Q: What does HSE06 give for a F dopant on an O site complexed with a H interstitial defect in α-quartz SiO2 (charge +1, spin 1/2, about C1 symmetry, nucleus: O with 2 Si at 1.61 to 1.62 Å, 2.27 Å from the atom with the most spin) (remark: this charge is never the stable one)?
A: The isotropic hyperfine parameter a for ¹⁷O is -15.6 MHz, the ¹⁷O dipolar hyperfine coupling T (A∥ = a_iso + 2T) is -5.63 MHz, the ¹⁷O C_Q is -5.36 MHz, the asymmetry parameter of the electric-field-gradient (EFG) tensor is 0.10, the net spin within the atom's Voronoi cell is 0.029 electrons and the l = 0 projected spin population in the atom's PAW sphere is 0.002 electrons.

Task: estimate the r²SCAN on HSE06 geometries result for a Ru dopant on a Hf site in monoclinic HfO2 in P21/c, no. 14 (charge +1, spin 3/2, about C1 symmetry, nucleus: O with 1 Ru at 2.06 Å and 3 Hf at 2.20 to 2.43 Å, 2.06 Å from the atom with the most spin) (remark: in a test radical the isotropic part was over 25% off the all-electron value).
Answer: isotropic hyperfine parameter a for ¹⁷O -6.57 MHz and ¹⁷O dipolar hyperfine coupling T (A∥ = a_iso + 2T) 3.13 MHz

Task: estimate the HSE06 result for a Si dopant on an Al site complexed with a H interstitial defect in alpha-Al2O3 (charge +1, spin 1/2, about C1 symmetry, nucleus: O with 4 Al at 1.84 to 1.98 Å and 1 H at 2.03 Å, 2.03 Å from the atom with the most spin) (remark: this charge is never the stable one).
Answer: isotropic hyperfine parameter a for ¹⁷O -38.3 MHz, ¹⁷O dipolar hyperfine coupling T (A∥ = a_iso + 2T) -9.03 MHz, ¹⁷O C_Q 2.25 MHz, asymmetry parameter of the electric-field-gradient (EFG) tensor 0.56, net spin within the atom's Voronoi cell 0.049 electrons and l = 0 projected spin population in the atom's PAW sphere 0.005 electrons